Simulation summary

Formula & System & Theory & Remark & Lowest-formation-energy charge state with the Fermi level at the valence band edge of amorphous In$_3$GaZn$_2$O$_8$ [e] & Stable charge q with the Fermi energy at the amorphous In$_3$GaZn$_2$O$_8$ conduction-band edge [e] \\
\hline
C-on-O substitutional defect near the amorphous HfO$_2$/amorphous In$_3$GaZn$_2$O$_8$ heterointerface & d$_{int}$ = 6.4 Å (in a-In$_3$GaZn$_2$O$_8$, from interface #2) & TASK & one site in one model; shallow levels aren't counted; includes a wider rearrangement of the stack & 6 & 4 \\